Simulation summary

At the r²SCAN level, an O atom (bonded to 2 In and 1 Ga; 3.22 Å from the defect) at an O vacancy (charge 0; the missing O was bonded to 1 In and 3 Zn; nearest metals Zn at 1.5 Å, Zn at 1.6 Å, Zn at 1.6 Å, In at 2.4 Å and Zn at 3.6 Å) in amorphous oxide with a metal composition of In:Ga:Zn = 1:1:4 (remark: not checked against measurements; a learned potential made the glass; with the core hole its sign may differ) shows an initial-state contribution to the O 1s binding energy shift from the average over O atoms in the defect-free film of -0.30 eV and an O 1s binding energy shift in the initial-state approximation, relative to the same atom without the defect of 0.11 eV.

According to r²SCAN, an O atom (bonded to 2 In and 1 Ga; 3.24 Å from the defect) at interstitial H (charge -1; as H on metal; nearest metals Ga at 1.7 Å, Ga at 1.8 Å, Ga at 2.6 Å, Zn at 2.7 Å and In at 3.1 Å) in amorphous oxide with a metal composition of In:Ga:Zn = 1:4:1 (remark: not checked against measurements; a learned potential made the glass; usually not the lowest form at this charge; without the cell's charged background, about 0.2 eV higher per unit of positive charge; with the core hole its sign may differ) has an initial-state contribution to the O 1s binding energy shift from the average over O atoms in the defect-free film of -0.20 eV and an O 1s binding energy shift in the initial-state approximation, relative to the same atom without the defect of -0.15 eV.

According to r²SCAN, an O atom (bonded to 2 Ga and 1 Zn; 2.45 Å from the defect) at an O vacancy with one H 2.0 Å away (charge -1; as H on metal; the missing O was bonded to 2 Ga and 2 Zn; the metals nearest to the vacant site are Ga at 1.5 Å, Zn at 1.6 Å, Ga at 2.0 Å, Zn at 2.7 Å and Zn at 2.8 Å) in amorphous Ga-Zn mixed oxide with a molar Ga-to-Zn ratio of 2:1 (remark: not checked against measurements; a learned potential made the glass; metals trap two of the electrons; without the cell's charged background, about 0.2 eV higher per unit of positive charge; with the core hole its sign may differ) has an initial-state contribution to the O 1s binding energy shift from the average over O atoms in the defect-free film of -0.67 eV and an O 1s binding energy shift in the initial-state approximation, relative to the same atom without the defect of -0.31 eV.

At the r²SCAN level, an O atom (bonded to 2 In and 1 Ga; 2.24 Å from the defect) at an O vacancy (charge +2; the missing O was bonded to 1 In and 2 Ga; nearest metals Ga at 1.9 Å, In at 2.0 Å, Ga at 2.2 Å, In at 2.9 Å and Ga at 3.6 Å) in amorphous oxide with a metal composition of In:Ga:Zn = 2:3:1 (remark: not checked against measurements; a learned potential made the glass; includes a lasting rearrangement of the glass; without the cell's charged background, about 0.2 eV higher per unit of positive charge; with the core hole its sign may differ) shows an initial-state contribution to the O 1s binding energy shift from the average over O atoms in the defect-free film of -0.09 eV and an O 1s binding energy shift in the initial-state approximation, relative to the same atom without the defect of 0.73 eV.

At the r²SCAN level, an O atom (bonded to 2 In and 2 Zn; 3.94 Å from the defect) at interstitial H (charge -1; as a hydroxyl; nearest metals Zn at 2.4 Å, Zn at 2.5 Å, In at 2.9 Å, Zn at 3.0 Å and In at 3.1 Å) in amorphous In-Zn mixed oxide with a molar In-to-Zn ratio of 1:2 (remark: not checked against measurements; a learned potential made the glass; it may ionize in a larger cell; metals trap two of the electrons, and in HSE06 such forms are almost never as stable as charge +1; includes a lasting rearrangement of the glass; without the cell's charged background, about 0.2 eV higher per unit of positive charge; with the core hole its sign may differ) shows an initial-state contribution to the O 1s binding energy shift from the average over O atoms in the defect-free film of -0.26 eV and an O 1s binding energy shift in the initial-state approximation, relative to the same atom without the defect of 0.05 eV.

According to r²SCAN, an O atom (bonded to 2 In and 1 Ga; 3.78 Å from the defect) at interstitial H (charge +1; as a hydroxyl; nearest metals In at 2.5 Å, In at 2.5 Å, In at 2.8 Å, In at 3.0 Å and In at 3.3 Å) in amorphous In-Ga-Zn oxide (In:Ga:Zn = 4:1:1) (remark: not checked against measurements; a learned potential made the glass; without the cell's charged background, about 0.2 eV higher per unit of positive charge; with the core hole its sign may differ) has an initial-state contribution to the O 1s binding energy shift from the average over O atoms in the defect-free film of -0.20 eV and an O 1s binding energy shift in the initial-state approximation, relative to the same atom without the defect of 0.07 eV.

At the r²SCAN level, an O atom (bonded to 2 Ga and 1 Zn; 3.35 Å from the defect) at an O vacancy (charge 0; the missing O was bonded to 2 In, 1 Ga and 1 Zn; nearest metals In at 1.7 Å, Zn at 1.9 Å, Ga at 2.1 Å, In at 2.7 Å and Zn at 3.7 Å) in amorphous oxide with a metal composition of In:Ga:Zn = 2:1:3 (remark: not checked against measurements; a learned potential made the glass; with the core hole its sign may differ) shows an initial-state contribution to the O 1s binding energy shift from the average over O atoms in the defect-free film of 0.57 eV and an O 1s binding energy shift in the initial-state approximation, relative to the same atom without the defect of 0.12 eV.

At the r²SCAN level, an O atom (bonded to 3 Ga; 2.78 Å from the defect) at an O vacancy holding one H (charge -1; as H on metal; the missing O was bonded to 1 In and 2 Ga; nearest metals Ga at 1.7 Å, In at 1.9 Å, Ga at 2.1 Å, Ga at 3.1 Å and Ga at 3.6 Å) in amorphous In-Ga mixed oxide with a molar In-to-Ga ratio of 1:5 (remark: not checked against measurements; a learned potential made the glass; metals trap two of the electrons, and in HSE06 such forms are almost never as stable as charge +1; without the cell's charged background, about 0.2 eV higher per unit of positive charge; with the core hole its sign may differ) shows an initial-state contribution to the O 1s binding energy shift from the average over O atoms in the defect-free film of 0.16 eV and an O 1s binding energy shift in the initial-state approximation, relative to the same atom without the defect of -0.14 eV.

At the r²SCAN level, an O atom (bonded to 1 In, 1 Ga and 1 Zn; 3.19 Å from the defect) at an O vacancy holding one H (charge +1; as H on metal; the missing O was bonded to 2 In and 1 Ga; nearest metals In at 2.0 Å, Ga at 2.0 Å, In at 2.1 Å, Ga at 3.2 Å and Zn at 3.6 Å) in amorphous oxide with a metal composition of In:Ga:Zn = 2:1:2 (remark: not checked against measurements; a learned potential made the glass; includes a lasting rearrangement of the glass; without the cell's charged background, about 0.2 eV higher per unit of positive charge; with the core hole its sign may differ) shows an initial-state contribution to the O 1s binding energy shift from the average over O atoms in the defect-free film of -0.04 eV and an O 1s binding energy shift in the initial-state approximation, relative to the same atom without the defect of 0.14 eV.

According to r²SCAN, an O atom (bonded to 3 In and 1 Zn; 3.22 Å from the defect) at interstitial H (charge +1; as a hydroxyl; nearest metals Ga at 2.5 Å, In at 2.7 Å, Ga at 2.9 Å, In at 3.1 Å and Zn at 3.1 Å) in InGaZnO₄ quenched into the amorphous state at 3 K ps⁻¹ (remark: not checked against measurements; a learned potential made the glass; without the cell's charged background, about 0.2 eV higher per unit of positive charge; with the core hole its sign may differ) has an initial-state contribution to the O 1s binding energy shift from the average over O atoms in the defect-free film of 0.06 eV and an O 1s binding energy shift in the initial-state approximation, relative to the same atom without the defect of 0.22 eV.

According to r²SCAN, an O atom (bonded to 3 In and 1 Zn; to 4 In without the defect; 3.33 Å from the defect) at an O vacancy holding one H (charge -1; as H on metal; the missing O was bonded to 3 In; nearest metals In at 1.9 Å, In at 2.0 Å, In at 2.7 Å, Zn at 3.0 Å and Zn at 3.1 Å) in amorphous In-Zn mixed oxide with a molar In-to-Zn ratio of 2:1 (remark: not checked against measurements; a learned potential made the glass; it may ionize in a larger cell; metals trap two of the electrons, and in HSE06 such forms are almost never as stable as charge +1; without the cell's charged background, about 0.2 eV higher per unit of positive charge; with the core hole its sign may differ) has an initial-state contribution to the O 1s binding energy shift from the average over O atoms in the defect-free film of -0.36 eV and an O 1s binding energy shift in the initial-state approximation, relative to the same atom without the defect of -0.27 eV.

According to r²SCAN, an O atom (bonded to 3 In and 1 Ga; 3.55 Å from the defect) at interstitial H (charge -1; as a hydroxyl; nearest metals In at 2.4 Å, In at 2.5 Å, In at 2.5 Å, In at 2.9 Å and Ga at 3.2 Å) in amorphous In-Ga oxide (In:Ga = 2:1) (remark: not checked against measurements; a learned potential made the glass; it may ionize in a larger cell; metals trap two of the electrons, and in HSE06 such forms are almost never as stable as charge +1; includes a lasting rearrangement of the glass; without the cell's charged background, about 0.2 eV higher per unit of positive charge; with the core hole its sign may differ) has an initial-state contribution to the O 1s binding energy shift from the average over O atoms in the defect-free film of 0.02 eV and an O 1s binding energy shift in the initial-state approximation, relative to the same atom without the defect of 0.00 eV.

At the r²SCAN level, an O atom (bonded to 2 Ga and 2 Zn; to 1 Ga and 2 Zn without the defect; 1.99 Å from the defect) at an O vacancy holding two H (charge +2; as one H on metal and a hydroxyl; the missing O was bonded to 2 Ga and 1 Zn; nearest metals Ga at 1.5 Å, Zn at 2.4 Å, Ga at 2.5 Å, Zn at 3.1 Å and Zn at 3.3 Å) in amorphous Ga-Zn mixed oxide with a molar Ga-to-Zn ratio of 1:1 (remark: not checked against measurements; a learned potential made the glass; without the cell's charged background, about 0.2 eV higher per unit of positive charge; with the core hole its sign may differ) shows an initial-state contribution to the O 1s binding energy shift from the average over O atoms in the defect-free film of 0.54 eV and an O 1s binding energy shift in the initial-state approximation, relative to the same atom without the defect of 0.85 eV.

According to r²SCAN, an O atom (bonded to 2 In and 2 Ga; 2.72 Å from the defect) at interstitial H (charge -1; as a hydroxyl; nearest metals Ga at 2.3 Å, Ga at 2.6 Å, In at 2.6 Å, Ga at 2.7 Å and In at 2.7 Å) in amorphous In-Ga mixed oxide with a molar In-to-Ga ratio of 1:1 (remark: not checked against measurements; a learned potential made the glass; metals trap two of the electrons, and in HSE06 such forms are almost never as stable as charge +1; includes a lasting rearrangement of the glass; without the cell's charged background, about 0.2 eV higher per unit of positive charge; with the core hole its sign may differ) has an initial-state contribution to the O 1s binding energy shift from the average over O atoms in the defect-free film of 0.28 eV and an O 1s binding energy shift in the initial-state approximation, relative to the same atom without the defect of 0.08 eV.

According to r²SCAN, an O atom (bonded to 4 Zn; 3.16 Å from the defect) at an O vacancy with one H 4.1 Å away (charge -1; as H on metal; the missing O was bonded to 1 In and 3 Zn; the metals nearest to the vacant site are In at 1.4 Å, Zn at 1.8 Å, Zn at 2.1 Å, Zn at 2.7 Å and Zn at 3.3 Å) in amorphous In-Zn mixed oxide with a molar In-to-Zn ratio of 1:3 (remark: not checked against measurements; a learned potential made the glass; it may ionize in a larger cell; metals trap two of the electrons, and in HSE06 such forms are almost never as stable as charge +1; without the cell's charged background, about 0.2 eV higher per unit of positive charge; with the core hole its sign may differ) has an initial-state contribution to the O 1s binding energy shift from the average over O atoms in the defect-free film of -0.21 eV and an O 1s binding energy shift in the initial-state approximation, relative to the same atom without the defect of 0.10 eV.

At the r²SCAN level, an O atom (bonded to 3 In and 1 Ga; 2.59 Å from the defect) at interstitial H (charge -1; as a hydroxyl; nearest metals In at 2.6 Å, Ga at 2.6 Å, In at 2.6 Å, In at 2.6 Å and Ga at 2.9 Å) in amorphous In-Ga-Zn oxide (In:Ga:Zn = 3:2:1) (remark: not checked against measurements; a learned potential made the glass; it may ionize in a larger cell; metals trap two of the electrons, and in HSE06 such forms are almost never as stable as charge +1; without the cell's charged background, about 0.2 eV higher per unit of positive charge; with the core hole its sign may differ) shows an initial-state contribution to the O 1s binding energy shift from the average over O atoms in the defect-free film of -0.31 eV and an O 1s binding energy shift in the initial-state approximation, relative to the same atom without the defect of 0.12 eV.

According to r²SCAN, an O atom (bonded to 1 In, 1 Ga and 2 Zn; 3.97 Å from the defect) at interstitial H (charge +1; as a hydroxyl; nearest metals In at 2.6 Å, In at 2.7 Å, In at 2.8 Å, In at 2.9 Å and Ga at 3.1 Å) in amorphous oxide with a metal composition of In:Ga:Zn = 4:2:3 (remark: not checked against measurements; a learned potential made the glass; without the cell's charged background, about 0.2 eV higher per unit of positive charge; with the core hole its sign may differ) has an initial-state contribution to the O 1s binding energy shift from the average over O atoms in the defect-free film of 0.51 eV and an O 1s binding energy shift in the initial-state approximation, relative to the same atom without the defect of 0.04 eV.

At the r²SCAN level, an O atom (neighbours Zn at 1.96 Å (which has 4 O), Zn at 1.98 Å (4 O), Zn at 2.06 Å (5 O), In at 2.23 Å (6 O)) in amorphous In-Zn mixed oxide with a molar In-to-Zn ratio of 1:5 (defect-free, melt-quenched sample 3) (remark: not checked against measurements; a learned potential made the glass) shows an initial-state contribution to the O 1s binding energy shift from the average over O atoms in the defect-free film of -0.18 eV.

At the r²SCAN level, an O atom (bonded to 1 In and 3 Ga; 3.56 Å from the defect) at an O vacancy holding one H (charge -1; as H on metal; the missing O was bonded to 3 In and 1 Ga; nearest metals Ga at 1.8 Å, In at 2.2 Å, In at 2.4 Å, In at 2.7 Å and Ga at 2.8 Å) in amorphous In-Ga mixed oxide with a molar In-to-Ga ratio of 1:2 (remark: not checked against measurements; a learned potential made the glass; metals trap two of the electrons, and in HSE06 such forms are almost never as stable as charge +1; includes a lasting rearrangement of the glass; without the cell's charged background, about 0.2 eV higher per unit of positive charge; with the core hole its sign may differ) shows an initial-state contribution to the O 1s binding energy shift from the average over O atoms in the defect-free film of 0.20 eV and an O 1s binding energy shift in the initial-state approximation, relative to the same atom without the defect of 0.09 eV.

At the r²SCAN level, an O atom (bonded to 2 Ga and 1 Zn; 2.73 Å from the defect) at an O vacancy with one H 2.3 Å away (charge -1; as H on metal; the missing O was bonded to 1 In, 2 Ga and 1 Zn; the metals nearest to the vacant site are Ga at 1.6 Å, In at 1.7 Å, Ga at 2.5 Å, Zn at 2.6 Å and In at 3.7 Å) in amorphous In-Ga-Zn oxide (In:Ga:Zn = 1:2:1) (remark: not checked against measurements; a learned potential made the glass; metals trap two of the electrons, and in HSE06 such forms are almost never as stable as charge +1; without the cell's charged background, about 0.2 eV higher per unit of positive charge; with the core hole its sign may differ) shows an initial-state contribution to the O 1s binding energy shift from the average over O atoms in the defect-free film of -0.21 eV and an O 1s binding energy shift in the initial-state approximation, relative to the same atom without the defect of -0.04 eV.

According to r²SCAN, an O atom (bonded to 2 In and 1 Zn; 3.50 Å from the defect) at an O vacancy holding two H (charge +2; as one H on metal and a hydroxyl; the missing O was bonded to 3 In; nearest metals In at 1.9 Å, In at 2.3 Å, In at 2.7 Å, Zn at 3.3 Å and Zn at 3.4 Å) in amorphous In-Zn mixed oxide with a molar In-to-Zn ratio of 1:1 (remark: not checked against measurements; a learned potential made the glass; includes a lasting rearrangement of the glass; without the cell's charged background, about 0.2 eV higher per unit of positive charge; with the core hole its sign may differ) has an initial-state contribution to the O 1s binding energy shift from the average over O atoms in the defect-free film of -0.32 eV and an O 1s binding energy shift in the initial-state approximation, relative to the same atom without the defect of -0.13 eV.

According to r²SCAN, an O atom (bonded to 2 In, 1 Ga and 1 Zn; 2.63 Å from the defect) at interstitial H (charge +1; as a hydroxyl; nearest metals Ga at 2.4 Å, In at 2.5 Å, In at 2.5 Å, Zn at 2.7 Å and Ga at 2.9 Å) in amorphous oxide with a metal composition of In:Ga:Zn = 1:3:2 (remark: not checked against measurements; a learned potential made the glass; without the cell's charged background, about 0.2 eV higher per unit of positive charge; with the core hole its sign may differ) has an initial-state contribution to the O 1s binding energy shift from the average over O atoms in the defect-free film of 0.27 eV and an O 1s binding energy shift in the initial-state approximation, relative to the same atom without the defect of 0.18 eV.

At the r²SCAN level, an O atom (bonded to 4 Zn; 3.09 Å from the defect) at an O vacancy (charge 0; the missing O was bonded to 4 Zn; nearest metals Zn at 1.6 Å, Zn at 1.7 Å, Zn at 1.7 Å, Zn at 2.0 Å and Zn at 3.1 Å) in amorphous Ga-Zn mixed oxide with a molar Ga-to-Zn ratio of 1:5 (remark: not checked against measurements; a learned potential made the glass; with the core hole its sign may differ) shows an initial-state contribution to the O 1s binding energy shift from the average over O atoms in the defect-free film of 0.09 eV and an O 1s binding energy shift in the initial-state approximation, relative to the same atom without the defect of 0.06 eV.

At the r²SCAN level, an O atom (bonded to 3 In and 1 Ga; 3.15 Å from the defect) at interstitial H (charge -1; as H on metal; nearest metals In at 1.7 Å, Ga at 2.4 Å, Ga at 2.9 Å, In at 2.9 Å and In at 3.2 Å) in amorphous oxide with a metal composition of In:Ga:Zn = 3:1:1 (remark: not checked against measurements; a learned potential made the glass; usually not the lowest form at this charge; without the cell's charged background, about 0.2 eV higher per unit of positive charge; with the core hole its sign may differ) shows an initial-state contribution to the O 1s binding energy shift from the average over O atoms in the defect-free film of 0.15 eV and an O 1s binding energy shift in the initial-state approximation, relative to the same atom without the defect of -0.13 eV.

According to r²SCAN, an O atom (bonded to 4 In; 2.62 Å from the defect) at interstitial H (charge -1; as H on metal; nearest metals In at 1.9 Å, In at 2.0 Å, In at 2.8 Å, Zn at 3.0 Å and In at 3.2 Å) in amorphous In-Zn mixed oxide with a molar In-to-Zn ratio of 5:1 (remark: not checked against measurements; a learned potential made the glass; usually not the lowest form at this charge; includes a lasting rearrangement of the glass; without the cell's charged background, about 0.2 eV higher per unit of positive charge; with the core hole its sign may differ) has an initial-state contribution to the O 1s binding energy shift from the average over O atoms in the defect-free film of -0.02 eV and an O 1s binding energy shift in the initial-state approximation, relative to the same atom without the defect of -0.15 eV.

According to r²SCAN, an O atom (bonded to 3 In and 1 Zn; 3.28 Å from the defect) at an O vacancy holding one H (charge +1; as H on metal; the missing O was bonded to 2 In and 2 Zn; nearest metals Zn at 1.8 Å, In at 2.2 Å, In at 2.2 Å, Zn at 2.9 Å and Zn at 3.5 Å) in amorphous In-Ga-Zn oxide (In:Ga:Zn = 5:1:3) (remark: not checked against measurements; a learned potential made the glass; without the cell's charged background, about 0.2 eV higher per unit of positive charge; with the core hole its sign may differ) has an initial-state contribution to the O 1s binding energy shift from the average over O atoms in the defect-free film of 0.36 eV and an O 1s binding energy shift in the initial-state approximation, relative to the same atom without the defect of 0.06 eV.

According to r²SCAN, an O atom (bonded to 2 Ga and 1 Zn; 2.72 Å from the defect) at interstitial H (charge -1; as H on metal; nearest metals Ga at 1.5 Å, Zn at 2.1 Å, Ga at 2.5 Å, Ga at 2.8 Å and Ga at 2.9 Å) in amorphous Ga-Zn oxide (Ga:Zn = 5:1) (remark: not checked against measurements; a learned potential made the glass; usually not the lowest form at this charge; without the cell's charged background, about 0.2 eV higher per unit of positive charge; with the core hole its sign may differ) has an initial-state contribution to the O 1s binding energy shift from the average over O atoms in the defect-free film of 0.23 eV and an O 1s binding energy shift in the initial-state approximation, relative to the same atom without the defect of 0.27 eV.

At the r²SCAN level, an O atom (bonded to 3 In; to 4 In without the defect; 3.31 Å from the defect) at interstitial H (charge -1; as a hydroxyl; nearest metals In at 2.6 Å, In at 2.6 Å, In at 2.9 Å, In at 3.2 Å and In at 3.5 Å) in amorphous In-Ga mixed oxide with a molar In-to-Ga ratio of 3:1 (remark: not checked against measurements; a learned potential made the glass; metals trap two of the electrons, and in HSE06 such forms are almost never as stable as charge +1; without the cell's charged background, about 0.2 eV higher per unit of positive charge; with the core hole its sign may differ) shows an initial-state contribution to the O 1s binding energy shift from the average over O atoms in the defect-free film of -0.25 eV and an O 1s binding energy shift in the initial-state approximation, relative to the same atom without the defect of -0.28 eV.

At the r²SCAN level, an O atom (bonded to 1 Ga and 2 Zn; 2.99 Å from the defect) at an O vacancy with one H 2.2 Å away (charge -1; as H on metal; the missing O was bonded to 2 Ga and 1 Zn; the metals nearest to the vacant site are Ga at 1.6 Å, Zn at 1.7 Å, Ga at 2.7 Å, Zn at 3.1 Å and Zn at 3.2 Å) in amorphous In-Ga-Zn oxide (In:Ga:Zn = 1:1:2) (remark: not checked against measurements; a learned potential made the glass; metals trap two of the electrons, and in HSE06 such forms are almost never as stable as charge +1; includes a lasting rearrangement of the glass; without the cell's charged background, about 0.2 eV higher per unit of positive charge; with the core hole its sign may differ) shows an initial-state contribution to the O 1s binding energy shift from the average over O atoms in the defect-free film of -0.29 eV and an O 1s binding energy shift in the initial-state approximation, relative to the same atom without the defect of -0.02 eV.

According to r²SCAN, an O atom (bonded to 3 In; to 4 In without the defect; 2.51 Å from the defect) at an O vacancy holding two H (charge +2; as one H on metal and a hydroxyl; the missing O was bonded to 2 In and 1 Ga; nearest metals Ga at 1.8 Å, In at 2.0 Å, In at 2.3 Å, In at 3.2 Å and In at 3.5 Å) in amorphous oxide with a metal composition of In:Ga:Zn = 10:1:1 (remark: not checked against measurements; a learned potential made the glass; without the cell's charged background, about 0.2 eV higher per unit of positive charge; with the core hole its sign may differ) has an initial-state contribution to the O 1s binding energy shift from the average over O atoms in the defect-free film of 0.19 eV and an O 1s binding energy shift in the initial-state approximation, relative to the same atom without the defect of -0.06 eV.